Computed values

Ca₂Ir₃Pb (R3̄m) | PBEsol | D(E) averaged from about 0.2 eV below to about 0.2 eV above EF: 0.915 states/eV per atom